formula & space group & method & net spin moment [Bohr magnetons per atom] \\
\hline
CsNpWO6 & Imma & r²SCAN & 0.22 \\
CaGdNi$_{2}$Zn & Imm2, #44 & r²SCAN & 0.00 \\
CrRh$_{6}$Pt & P4/mmm, #123 & r²SCAN & 0.05 \\
Li$_{3}$LaPu$_{2}$S$_{6}$ & C2/m, #12 & r²SCAN & 0.00 \\
HfCr2 & Fd-3m & r²SCAN & 0.00 \\
Sc$_{6}$Ag$_{2}$CO & Fm$\bar{3}$m, #225 & r²SCAN & 0.24 \\
CaMn$_{6}$As$_{4}$ & P$\bar{6}$m2, #187 & r²SCAN & 0.00 \\
Y$_{5}$Rh$_{2}$Au & I4/mcm, #140 & r²SCAN & 0.04 \\
Np(PO4)Cl & C2/m & r²SCAN+U & 0.00 \\
HfMnAs2 & P-6m2 & r²SCAN & 0.00 \\
C15 ThRu$_{2}$ & - & r²SCAN & 0.04 \\
CaCoAuP & P4/nmm, #129 & r²SCAN & 0.00 \\
V2O3 & Iba2 & r²SCAN+U & 0.00 \\
K$_{6}$MnF$_{12}$ & R$\bar{3}$, #148 & r²SCAN+U & 0.26 \\
discandium carbide (Sc$_{2}$C) & P$\bar{3}$1m, #162 & r²SCAN & 0.03 \\
Ni$_{5}$Cr(PO$_{4}$)$_{6}$ & R3, #146 & r²SCAN+U & 0.00 \\
MnNi$_{5}$Al$_{4}$ & P4/mmm, #123 & r²SCAN & 0.48 \\
V$_{3}$Zn$_{3}$Al & P6$_{3}$/m, #176 & r²SCAN & 0.00 \\
C$_{11}$H$_{10}$CuN$_{4}$O$_{5}$ & P$\bar{1}$, #2 & r²SCAN+rVV10 & 0.00 \\
calcium ruthenium trioxide (CaRuO$_{3}$) & R$\bar{3}$, #148 & r²SCAN & 0.00 \\
orthorhombic CeNa5Se4 & #71 & r²SCAN+rVV10 & 0.00 \\
Na$_{2}$V(CO$_{3}$)(PO$_{4}$) & P2$_{1}$, #4 & r²SCAN+U & 0.17 \\
Sc3Co2RuSn3 & P-62m & r²SCAN & 0.00 \\
K$_{2}$BaNpS$_{4}$ & P2/m, #10 & r²SCAN+rVV10 & 0.38 \\
spinel LiCrGeO$_{4}$ & Imma, #74 & r²SCAN+U & 0.00 \\
TaMnNi & Imma, #74 & r²SCAN & 0.00 \\
La$_{6}$MnBr$_{10}$ & P$\bar{1}$, #2 & r²SCAN+rVV10 & 0.00 \\
Ti$_{3}$Ir$_{2}$Ge$_{3}$ & P$\bar{6}$2m, #189 & r²SCAN & 0.05 \\
Rb$_{2}$CuBrCl$_{3}$ & Aea2, #41 & r²SCAN+rVV10 & 0.00 \\
RbMgPuBr6 & P-31c & r²SCAN+rVV10 & 0.56 \\
Hf$_{2}$ZrCo$_{3}$ & P4/mmm, #123 & r²SCAN & 0.49 \\
NiIr$_{2}$Pt & I$\bar{4}$m2, #119 & r²SCAN & 0.26 \\